According to hybrid DFT (HSE06), vanadium on the Hf site in HfTiNi2Ge4 (P4mm) (1-in-4 replacement) has an average DOS within approximately ±0.4 eV of the Fermi level of 0.476 states/eV per atom. According to PET-OMat-S (machine-learned potential), the (10-10) facet of ε-TaN (P-62m) (t_film = 7.5 Å) has a surface formation energy of 2.13 J/m2.